First-principles data

* As2 Eu1 Ir1 Ru1 (#129): r²SCAN enthalpy of formation -0.7 eV per atom
* Ruddlesden-Popper Ba2PbO4 (I4/mmm): HSE06 enthalpy of formation -2.0 eV per atom
* YIr4B4 (P42/nmc): PBE enthalpy of formation -0.5 eV per atom
* Eu4 La3 Rh4 Te5 (#166): PBE enthalpy of formation -1.2 eV per atom
* Nb1 Ru2 Ti1 (#166): PBE enthalpy of formation -0.5 eV per atom
* Si1 Sn3 Zr5 (#193): r²SCAN enthalpy of formation -0.8 eV per atom
* ScInTe2 (P-3m1): r²SCAN+rVV10 enthalpy of formation -1.0 eV per atom
* Ge1 Mn2 Rh1 (#123): r²SCAN enthalpy of formation -0.4 eV per atom